Computed values

When HfCu4Zn8 in I4/mmm is calculated with DFT-r2SCAN, the mean Bader charge (Hf) is 1.57 e, the mean Bader charge (Cu) is -0.31 e and the mean Bader charge (Zn) is -0.04 e.

When Ca3Au3Si in C2/m is calculated with DFT-r2SCAN, the unscreened plasma energy of free electrons is 3.35 eV, the least unscreened plasma energy over polarisations is 1.86 eV, the lowest plasmon is 11.64 eV, the plasmonic quality −ε1/ε2 at 633 nm is 0.36, the sunlight absorbed by an opaque piece is 41 % and the daylight through a 10 nm film is 38 %.

When Sm4N2S3 in C2/m is calculated with DFT-r2SCAN, the elastic constant (C11) is 135 GPa, the elastic constant (C12) is 61.4 GPa, the elastic constant (C13) is 48.3 GPa, the elastic constant (C22) is 165 GPa, the elastic constant (C23) is 44.5 GPa and the elastic constant (C33) is 129 GPa.

We ran DFT-r2SCAN on Sr2ZrTiO6 in Fm-3m and found that its nearest neighbours (Ti–O) is 1.95 Å, its nearest neighbours (Zr–O) is 2.07 Å and its nearest neighbours (Sr–O) is 2.85 Å.

We ran r²SCAN+rVV10 on C6H16CoN10O8 in P-1 and found that its site moments (Co) is 2.60 μB.

We ran DFT-r2SCAN on NaCr(SeO4)2 in C2/m and found that its electron mass (along b) is 1.1 m_e and its electron mass (along a) is 2.8 m_e.

We ran DFT-r2SCAN on the 121Sb Mössbauer parameters of ScZrV2Sb2 in I4mm and found that its mean isomer shift against InSb is 2.41 mm/s.

We ran r²SCAN+rVV10 on Tl4TeBr2 in I-42d and found that its mean Bader charge (Tl) is 0.54 e, its mean Bader charge (Te) is -0.81 e and its mean Bader charge (Br) is -0.67 e.